When the reaction Ta(CH3O)5* → Ta(CH3O)4* + CH3O* on Si-terminated TaSi2(10-12) is calculated with r²SCAN+rVV10//rev-vdW-DF2 (remark: this method puts whole depositions too far uphill), the reaction energy at infinite separation of the adsorbed species is -0.78 eV. When the reaction SiHCl(g) → SiHCl* (addition to dangling bonds; the Si atom bridges the two sites) at the two atoms of one dimer (bare Ge and bare Ge) on 2×1-reconstructed Si(001), otherwise H-terminated (surface cell area 2.36 nm²) is calculated with r²SCAN+rVV10 (remark: not checked against measurements; other bonds change too), the E(product) − E(separated reactants) is -2.13 eV. When the reaction [C6H6N]* + GaMe3 → Me* + [C6H6N]GaMe2 (GaMe3 = trimethylgallium) at a full inhibitor layer of aniline (bound by aniline + OH* → C6H6N* + H2O; 4.5 per nm²), less one molecule per cell, on amorphous Al2O3 surface with an OH density of 7.2 nm⁻² (1.11 nm² surface unit cell) is calculated with ωB97M-V//r²SCAN+rVV10 (remark: not checked against measurements; one patch of a glass that a learned potential made; the slab has a lower form), the ΔE_rxn (separated reactants → adsorbed products) is 0.23 eV and the energy of the separated products relative to the separated reactants is 0.80 eV. We ran optB88-vdW//r²SCAN+rVV10 on the reaction Ru(PhEt)(Et-chd·H)* + H2 → RuH(PhEt)(Et-chd·H)* + H* (with that H on an atom that held the fragment) on a-TiO2 with 4.1 OH groups per nm² after chemisorption of Ru(PhEt)(Et-chd) at a surface O-H site to form O-Ru(PhEt)(Et-chd·H)* (1.46 nm² surface unit cell) (remark: not checked against measurements; a product has no bond to the surface, and might desorb; one patch of a glass that a learned potential made; other bonds change too; the precursor's own reaction is doubtful) and found that its ΔE_rxn (separated reactants → adsorbed products) is -0.08 eV. We ran r²SCAN+rVV10//rev-vdW-DF2 on the reaction Me-amd* → CH3NC(CH3)NCH2* + H* on Ru(10-11) (Me-amd: N,N'-dimethylacetamidinate) (remark: not checked against measurements) and found that its reaction energy at infinite separation of the adsorbed species is -0.37 eV. When HCl(ads) + O(ads) → OH(ads) + Cl(ads) on Si-terminated Mo5Si3(110) is calculated with RPBE//rev-vdW-DF2 (remark: not checked against measurements), the reaction energy at infinite separation of the adsorbed species is -1.01 eV. When the reaction O-Ru(EtCp)* + O3 → O-Ru(EtCpO3)* (oxidant's insertion; following O-H* + Ru(EtCp)(dmpd) → O-Ru(EtCp)* + Hdmpd; the grafted Ru is bonded to one O and one OH of the surface; dmpd = 2,4-dimethylpentadienyl) on alpha-cristobalite SiO2 (101) surface, single silanol coverage 4.9 /nm² (surface cell area 1.63 nm²) is calculated with r²SCAN+rVV10 (remark: not checked against measurements), the E(product) − E(separated reactants) is -1.41 eV. We ran rev-vdW-DF2 on the reaction SiI(CH3)2* → SiICH3* + CH3* on Cu(111) (remark: not checked against measurements; an adsorbate has partly split) and found that its reaction energy at infinite separation of the adsorbed species is 3.01 eV.